First-principles data

HfZrO4 in Pc, La on Zr's site next to W on Hf's site, polar orthorhombic phase, Hf and Zr in alternate (001) planes, charge -1, spin 1, about C1 symmetry, nucleus: Hf with 7 O at 2.02 to 2.26 Å, 3.47 Å from the atom with the most spin
functional: DD-PBE0 on HSE06 geometries
remark: hardly checked against measurements for such a metal; the isotropic part lacks core polarization
isotropic ¹⁷⁷Hf hyperfine coupling a: 5.63 MHz
axial ¹⁷⁷Hf hyperfine coupling b (A∥ = a + 2b): 0.26 MHz